First-principles data

Q: What does DFT (r2SCAN) give for the point defect Cuᵢ in trigonal Mn₂Fe(CN)₆ (space group P-31m, no. 162)?
A: The binding energy of a single interstitial Cu atom is -2.17 eV, the ΔV on adding one Cu atom is 7.9 Å³ and the change in total magnetic moment of the cell on adding one Cu atom is 1 μB.

Task: estimate the RPBE result for the (10-10) surface of LuOs3B2 (space group P6/mmm) (remark: on the LuOs side of (10−10), nearest to Os).
Answer: Ea(N₂(g) dissociative adsorption, RPBE) 0.05 eV